Calculated properties

PBEsol ΔSCF on HSE06 geometries predicts that a Hf atom (bonded to 5 O at 1.92 to 2.18 Å; 2.2 Å from the defect's centre; 1.2 Å into the monoclinic HfO2 from the interface) at an O vacancy (charge +2; 0.7 Å into the monoclinic HfO2 from the interface) in a stack of monoclinic HfO2(001) on amorphous SiO2 (remark: atoms' shifts narrowly missed their lab check; one small model of the interface; the frozen core made Hf's shifts 21% too large in test molecules) has a ΔBE (Hf 4f, same atom, with defect minus without) of 1.21 eV, a Hf 4f chemical shift due to initial-state effects, relative to the same atom in the defect-free system of 1.21 eV and a screening part of the defect-induced Hf 4f core-level shift (same atom, with vs. without the defect) of 0.00 eV. HSE06 ΔSCF on r2SCAN+rVV10 geometries gives an F atom (in C4F5; bonded to C; F-C 1.38 Å; one of 2 alike) of reacted hexafluorobutadiene (split into C4F5 (on Hf and O) and F (on Hf)) on clean (-111) face of HfO2 in the monoclinic phase (at a coverage of 0.76/nm²) (remark: not checked against measurements; other products may be lower) a F 1s CLS relative to the F atom bonded to C in gas-phase C4F6, d(F–C) 1.31 Å of -2.77 eV.